Computed values

Task: estimate the HSE06 result for monoclinic LiBiC2O6 (C2).
Answer: calculated E_gap 5.58 eV